Computed values

Formula	System	Theory	Remark	Net s spin on the atom (in its PAW sphere) [electrons]
amorphous In-Ga-Zn-O (In:Ga:Zn = 1:4:1)	H atom (neighbours Ga at 1.62 Å (which has 3 O), Ga at 1.88 Å (4 O); nearest O at 2.54 and 2.65 Å) at an O vacancy holding one H (charge 0; as H on metal; the missing O was bonded to 3 Ga and 1 Zn; nearest metals Ga at 1.7 Å, Ga at 1.9 Å, Ga at 2.5 Å, Zn at 2.7 Å and Ga at 3.6 Å)	HSE06 on r2SCAN geometries	a learned potential made the glass; it may ionize in a larger cell; this form is never the stable one in HSE06	0.002